We ran DD-PBE0 on HSE06 geometries on the Mg-Ti pair (Mg$_\text{Si}$–Ti$_\text{Si}$) in 4H-silicon carbide (4H host, 0 charge state, spin-1 center on two quasi-cubic Si sites, symmetry close to C1) (remark: such values missed their lab check; the ground state is unsure; not corrected for spin contamination) and found that its spin-spin dipolar zero-field splitting parameter D is 1297 MHz and its magnitude of the transverse zero-field splitting from dipolar spin-spin coupling alone is 323 MHz.